When Au₅NiSb (gold nickel antimonide) (P4/mmm) is calculated with r2SCAN, the density is 14.78 g/cm³, the mean distance to the nearest neighbour is 2.825 Å, the lattice constant a is 4.030 Å, the lattice constant c is 8.061 Å and the mean distance from the Sb site to its 8 nearest neighbours is 2.886 Å.